First-principles data

We ran HSE06 on A15 AuNb3 (remark: without LO-TO splitting) and found that its top optical phonon is 161 cm-1.
We ran PET-OMat-S (machine-learned potential) on orthorhombic Pt2Ge3SeTe4 in Imm2 (remark: without LO-TO splitting) and found that its top optical phonon is 163 cm-1.
We ran PBEsol on orthorhombic RhPt in Pmmn (remark: without LO-TO splitting) and found that its top optical phonon is 222 cm-1.
We ran PET-MAD-S 1.6 (machine-learned potential) on orthorhombic GaInB2P4 in Amm2 (remark: without LO-TO splitting) and found that its top optical phonon is 677 cm-1.